Calculated properties

BaMg$_2$Si$_2$ (I4/mmm, No. 139) by r2SCAN meta-GGA → plasma energy (a) 2.1 eV, plasma energy (c) 1.7 eV
InAlSe$_2$ (I4/mcm, No. 140), at T = 600 K by r²SCAN+rVV10 → median speed (heat carriers along the worst direction) 1.2 km/s, median lifetime (heat carriers along the worst direction) 3.8 ps
B$_2$AsP (I-42d, No. 122) by r2SCAN meta-GGA → largest shear thickness coupling k2 0.2 %, largest clamped film e31f 0.17 C/m², largest harvesting figure 0.3 GPa
Ca$_2$PtScO$_6$ (P2$_1$/c, No. 14) by r2SCAN meta-GGA → rms displacement along one axis at 0 K (Ca) 0.049 Å, rms displacement along one axis at 0 K (Pt) 0.025 Å, rms displacement along one axis at 0 K (Sc) 0.040 Å, rms displacement along one axis at 0 K (O) 0.057 Å
RbLiHfS$_3$ (Cmcm, No. 63) by r2SCAN meta-GGA → rms displacement at 298 K (Rb, a) 0.132 Å, rms displacement at 298 K (Rb, b) 0.128 Å, rms displacement at 298 K (Rb, c) 0.154 Å, rms displacement at 298 K (Li, a) 0.108 Å, rms displacement at 298 K (Li, b) 0.140 Å, rms displacement at 298 K (Li, c) 0.100 Å
Ba$_3$Nb$_2$VO$_9$ (P-3m1, No. 164), at T = 300 K by r²SCAN+U → lattice thermal conductivity 7.2 W/(m K), isotopically pure lattice thermal conductivity 7.2 W/(m K), lattice thermal conductivity in 100 nm grains 4.5 W/(m K), lattice thermal diffusivity 2.9 mm²/s, isochoric heat capacity 2.46 MJ/(m³ K), heat capacity weighted anharmonic linewidth percent of frequency 1.7
Ag$_2$Cu$_2$TiS$_4$ (I-42m, No. 121), at T = 300 K by r2SCAN meta-GGA → lattice thermal conductivity within one 100 nm grain (a) 0.67 W/(m K), lattice thermal conductivity within one 100 nm grain (b) 0.67 W/(m K), lattice thermal conductivity within one 100 nm grain (c) 0.34 W/(m K)
BiSe2 (C2/m) by r²SCAN+rVV10 (remark: without LO-TO splitting) → highest zone-center phonon 268 cm⁻¹
BaGa$_2$H$_2$ (P-3m1, No. 164) by r2SCAN meta-GGA (remark: without LO-TO splitting) → highest zone-center phonon 1478 cm⁻¹
InAl2As3 (Cc) by r2SCAN meta-GGA → powder d 39.6 pm/V, largest d with pump and harmonic polarised alike 54.5 pm/V, Miller ratio 0.072 pm/V
β-TcCl$_3$, at T = 300 K by r²SCAN+rVV10 → median free path (heat carriers) 48 nm, median speed (heat carriers) 2.7 km/s, median lifetime (heat carriers) 15 ps
BaZrTeO$_6$ (P-31c, No. 163), conduction-band electrons by HSE06 + SOC → highest power factor over relaxation time (300 K) 6.0 ×10¹⁰ W/(m K² s), highest power factor over relaxation time (600 K) 16 ×10¹⁰ W/(m K² s), highest power factor over relaxation time (900 K) 24 ×10¹⁰ W/(m K² s)
ScGa$_7$N$_8$ (Cm, No. 8) by r2SCAN meta-GGA → strongest infrared line 509 cm-1, strongest infrared line's intensity 4816 km/mol, total infrared intensity 15378 km/mol, highest polar longitudinal frequency 740 cm-1
RuSi (C2/m, No. 12) by r2SCAN meta-GGA → highest phonon frequency 425 cm-1, mean phonon frequency 245 cm-1, Debye temperature of the mean phonon frequency 469 K, widest phonon gap 0 cm-1, zero point energy 45.5 meV/atom, isochoric specific heat at 298 K 0.341 J/(g K)
LiCoAs (P4/nmm) by r2SCAN meta-GGA → volume 14 Å³ per atom
ScP$_3$O$_9$ (Cc, No. 9), holes by r²SCAN + SOC (remark: The holes are so heavy that they may hop rather than move in bands, which the calculation assumes) → Seebeck coefficient at 900 K (doping 1e+18 per cm³) 798 μV/K, Seebeck coefficient at 900 K (doping 1e+19 per cm³) 599 μV/K, Seebeck coefficient at 900 K (doping 1e+20 per cm³) 400 μV/K, Seebeck coefficient at 900 K (doping 1e+21 per cm³) 200 μV/K